Calculated properties

4H-SiC (P63mc), P on Si's site next to interstitial H, 4H polytype, charge +1, spin 1/2, on the hexagonal site of Si, about C3v symmetry, nucleus: C with 1 H at 1.09 Å and 3 Si at 1.86 Å, 2.84 Å from the atom with the most spin; HSE06 (remark: this charge is never the stable one); isotropic HFCC for ¹³C: 25.2 MHz; b(¹³C) (where A∥ = a + 2b): 6.78 MHz; N↑ − N↓ in the atom's Voronoi cell: 0.047 electrons; local s-channel spin population (PAW-sphere projection): 0.005 electrons; p-projected spin magnetization within the atom's PAW sphere: 0.037 electrons